Task: estimate the r2SCAN on r2SCAN+rVV10 geometries result for reacted Si(nPr)Cl3 (split into C3H7ClSi (on O and Ru) and 2 × Cl (on Ru)) on 0.25 ML O(hcp)/Ru(0001)-(2×2) (areal coverage of 0.99 per square nanometer) (remark: other products may be lower).
Answer: work function Φ of the adsorbate/substrate system 4.88 eV